hybrid DFT (HSE06) gives Pb3SnSe2Te2 [Cm] a theoretical direct band gap of 0.846 eV.